Calculated properties

amorphous InGaZnO4 (cooled at 3 K/ps), O atom (bonded to 2 In and 2 Zn at 1.97 to 2.30 Å), defect-free, quenched sample 3
functional: r²SCAN with semicore states
remark: such values missed their lab check; a learned potential made the glass
¹⁷O quadrupole coupling constant (C_Q): 2.31 MHz